Calculated properties

Crystal; Symmetry; System; Theory; Remark; Result
Ca₂AlSi(010); Amm2, no. 38; thickness t = 15.5 Å; HSE06; -; density of states within about 0.2 eV of the Fermi level 0.303 states/eV per atom
Hf₂Co₂Zn; -; (010) thin film, about 10 Å thick, orientation given in the ordered crystal's axes, with iron in place of the outermost cobalt; HSE06; -; "density of states within about 0.2 eV of the Fermi level 0.400 states/eV per atom; spin polarisation near the Fermi level 23.69 %; largest spin moment on one atom 2.902 μB"
LaPdCd; P-62m; (10-10) surface, 6.6 Å film; PBEsol; -; density of states within about 0.2 eV of the Fermi level 0.815 states/eV per atom
Sc2C; P-3m1; -; SOGGA; -; "density of states within about 0.2 eV of the Fermi level 0.904 states/eV per atom; mean Fermi velocity 2.132 10⁵ m/s"
UNI; P4/nmm, no. 129; -; rVV10; doubtful; "density of states within about 0.2 eV of the Fermi level 1.199 states/eV per atom; spin polarisation near the Fermi level 100 %"
Fe₅Co₃(100); I4/mmm, no. 139; thickness t = 5.9 Å; HSE06; -; "density of states within about 0.2 eV of the Fermi level 0.265 states/eV per atom; spin polarisation near the Fermi level -25.92 %; largest spin moment on one atom 3.292 μB"
ScZrPSe(112̄0); R3m, no. 160; thickness t = 3.7 Å; r²SCAN+rVV10; -; density of states within about 0.2 eV of the Fermi level 0.816 states/eV per atom
YZnRhGe₂(100); I4̄m2, no. 119; thickness t = 4.0 Å; r²SCAN+rVV10; -; density of states within about 0.2 eV of the Fermi level 0.465 states/eV per atom
Zn3Al; R-3m; (11-20) surface, 7.0 Å film; PBEsol; -; density of states within about 0.2 eV of the Fermi level 0.406 states/eV per atom
NbRuNiAl; I4̄m2, no. 119; -; r²SCAN+rVV10; -; "density of states within about 0.2 eV of the Fermi level 0.604 states/eV per atom; mean Fermi velocity 2.496 10⁵ m/s"
La₃NTeSe(010); P2₁/m, no. 11; thickness t = 6.3 Å; PBEsol; -; density of states within about 0.2 eV of the Fermi level 0.749 states/eV per atom
NbWMo; -; (110) film, about 8 Å thick ({10-10} on the underlying hexagonal axes), with Ta for the outermost W; HSE06; -; density of states within about 0.2 eV of the Fermi level 0.731 states/eV per atom
Ta₄AuC₂As(112̄0); P6̄m2, no. 187; thickness t = 8.1 Å; HISS; -; density of states within about 0.2 eV of the Fermi level 0.347 states/eV per atom
HfZrRuCo; F4̄3m, no. 216; -; EV93; -; "density of states within about 0.2 eV of the Fermi level 0.484 states/eV per atom; mean Fermi velocity 4.420 10⁵ m/s; spin polarisation near the Fermi level 54.66 %; largest spin moment on one atom 1.186 μB"
VAu₃(0001); P6₃/mmc, no. 194; thickness t = 4.6 Å; r2SCAN; not the ground state; "density of states within about 0.2 eV of the Fermi level 0.823 states/eV per atom; spin polarisation near the Fermi level 58.89 %; largest spin moment on one atom 2.646 μB"
Mn2Co3Al; Cmmm; -; r2SCAN; -; "density of states within about 0.2 eV of the Fermi level 0.424 states/eV per atom; spin polarisation near the Fermi level 59.77 %; largest spin moment on one atom 3.007 μB"
BaPd₂InAl; P4/nmm, no. 129; -; WC; doubtful; density of states within about 0.2 eV of the Fermi level 0.592 states/eV per atom
TiNb2Ga2; P4/mbm; -; r²SCAN+SOC; -; density of states within about 0.2 eV of the Fermi level 0.750 states/eV per atom
RhPt₂Sn₄(101̄1); R3̄m, no. 166; thickness t = 3.6 Å; PBEsol; doubtful: the k-mesh, or the interpolation on it, may be too coarse; density of states within about 0.2 eV of the Fermi level 0.637 states/eV per atom
Rh4InSe8; F-43m; (001) surface, 5.3 Å film; r²SCAN+D3(BJ)-ATM; -; density of states within about 0.2 eV of the Fermi level 0.638 states/eV per atom
Pd₆Au₅Ag(001); P2/m, no. 10; thickness t = 20.6 Å; HSE12s; -; density of states within about 0.2 eV of the Fermi level 0.351 states/eV per atom
CoSn₂(101); I4/mcm, no. 140; thickness t = 4.1 Å; vdW-DF-C09; -; "density of states within about 0.2 eV of the Fermi level 0.942 states/eV per atom; spin polarisation near the Fermi level -35.83 %; largest spin moment on one atom 0.526 μB"
LaRuCoB₂(100); I4̄m2, no. 119; thickness t = 5.6 Å; BEEF-vdW; -; density of states within about 0.2 eV of the Fermi level 0.640 states/eV per atom
Mn₂Ga₃; P4/m, no. 83; -; HSE06; -; "density of states within about 0.2 eV of the Fermi level 0.391 states/eV per atom; spin polarisation near the Fermi level -27.51 %; largest spin moment on one atom 3.852 μB"
Fe₄Ni(101̄1); R3̄m, no. 166; thickness t = 4.2 Å; LDA; -; "density of states within about 0.2 eV of the Fermi level 1.206 states/eV per atom; spin polarisation near the Fermi level -72.36 %; largest spin moment on one atom 2.936 μB"
ZrAuCu; -; (100) thin film, ≈8 Å thick, Au → Ag substitution at the outermost Au sites; PBEsol; -; density of states within about 0.2 eV of the Fermi level 0.700 states/eV per atom
CaRh₂B₂(010); Fddd, no. 70; thickness t = 6.9 Å; r²SCAN+SOC; -; density of states within about 0.2 eV of the Fermi level 0.371 states/eV per atom
TiTaNbRu₃(110); P4mm, no. 99; thickness t = 8.6 Å; r2SCAN; doubtful; density of states within about 0.2 eV of the Fermi level 0.838 states/eV per atom
LuAuIn; P6̄2m, no. 189; -; PBEsol; -; density of states within about 0.2 eV of the Fermi level 0.280 states/eV per atom
CaInN; -; (100) thin film, about 11 Å thick, orientation given in the ordered crystal's axes, with silver in place of the outermost indium; HISS; -; density of states within about 0.2 eV of the Fermi level 0.342 states/eV per atom
TaNb₇(100); I4/mmm, no. 139; thickness t = 9.2 Å; r²SCAN+SOC; -; density of states within about 0.2 eV of the Fermi level 1.308 states/eV per atom
Pd₂Zn₅(100); P4/mbm, no. 127; thickness t = 8.7 Å; r2SCAN; -; density of states within about 0.2 eV of the Fermi level 0.385 states/eV per atom